We ran HSE06 on a Si atom (bonded to 4 O at 1.60 to 1.62 Å; 6.0 Å into the amorphous SiO2 from the interface) in a stack of structural model 4 of SiO₂ on (001)-oriented Si (remark: one small model of the interface) and found that its intrinsic-atomic-orbital (IAO) charge of Si (ground state) is 1.86 e.
When a Si atom (bonded to 1 H at 1.44 Å, 1 O at 1.61 Å and 2 C at 1.85 Å; 0.8 Å into the 3C-SiC from the interface) in a stack of SiO2 on 3C-SiC(001) is calculated with HSE06 (remark: one small model of the interface), the intrinsic-atomic-orbital (IAO) charge of Si (ground state) is 1.16 e.
When a Si atom (bonded to 4 O at 1.60 to 1.62 Å; 1.7 Å into the amorphous SiO2 from the Si/SiO2 interface at the channel's upper face) in a stack of Al-doped HfO₂/SiO₂ gate stack on Si(001) is calculated with HSE06 (remark: one small model of the interface), the intrinsic-atomic-orbital (IAO) charge of Si (ground state) is 1.84 e.
We ran HSE06 on a Si atom (bonded to 1 O at 1.88 Å and 3 Si at 2.33 to 2.37 Å; 2.5 Å from the defect's centre; 0.7 Å into the Si0.75Ge0.25 from the interface) at interstitial H (charge +1; 1.3 Å into the amorphous SiO2 from the interface) in a stack of SiO₂ on Si₀.₇₅Ge₀.₂₅(110) biaxially strained to the Si lattice constant (remark: one small model of the interface) and found that its intrinsic-atomic-orbital (IAO) charge of Si (ground state) is 0.34 e.